* Hf3MoZn2 (10-12) surface in P-3m1, #164: r2SCAN surface energy 2.31 J/m²
* NbPd2 in Immm, #71: r2SCAN magnetic moment 0.00 μB per atom